Compound, Case, Method, Remark, E_CBM - E(+1/0) [eV], E_CBM - E(0/-1) [eV], E(+1/-1) - E_VBM [eV], E(+1/0) - E_VBM [eV], E(0/-1) - E_VBM [eV]
O-site N dopant in low-density a-InGaZnO₄ (5.53 g/cc), "where the host O had bonds of 1.90, 2.02, 2.11 and 2.12 Å to Ga, Zn, In and Zn, respectively", HSE06 (relaxed in HSE06), "a learned potential made the glass; not checked against measurements, and a related check on crystals missed; one site in one model", 0.58, 1.29, 1.77, 2.13, 1.41